PBEsol run on Mg4Zn3O7 [Cm], neutral V_Zn center (site 3 of 3), 28-atom cell, from the pure elements finished: formation energy = 4.8 eV
MACE-MPA-0 (machine-learned potential) run on Ba2ZrTiO6 [Cm], neutral Li_i center, 30-atom cell, from the pure elements finished: formation energy = 0.5 eV
RPBE run on NiCuAl [P3m1], neutral Al-on-Ni antisite, 27-atom cell, from the pure elements (remark: doubtful: it includes the strain energy of another functional's geometry) finished: formation energy = -0.4 eV
r2SCAN run on C4Si [R-3m], neutral C_Si center, 70-atom cell, C-rich finished: formation energy = 1.8 eV
optB88-vdW run on Sc3AlN4 [C2/m], neutral Al_Sc center (site 2 of 2), 32-atom cell, from the pure elements (remark: doubtful: it includes the strain energy of another functional's geometry) finished: formation energy = 1.9 eV
PBE+D3(BJ) run on WMoSe4 [P-6m2], neutral Mo-on-W antisite, under +0.75% of biaxial strain in the (0001) plane, 24-atom cell, from the pure elements finished: formation energy = -0.4 eV
PBE run on TaNbCo4 [F-43m], neutral Ta vacancy, 24-atom cell, from the pure elements finished: formation energy = 2.4 eV
PBEsol run on diamond cubic Si [Fd-3m], neutral Si vacancy, 32-atom cell, from the pure elements finished: formation energy = 3.7 eV; vs observed: Si (Fd-3m): vacancy formation energy = 3.6 eV (error 0.2 eV)